{"compound": "α-Al2O3", "space_group": "R-3c", "system": "C on Al's site, charge +3, spin 1, about C1 symmetry, nucleus: Al with 6 O at 1.83 to 1.99 Å, 1.85 Å from the atom with the most spin", "method": "r2SCAN on HSE06 geometries", "remark": "the sign means little, as η is near 1", "e²qQ/h of ²⁷Al [MHz]": -2.73}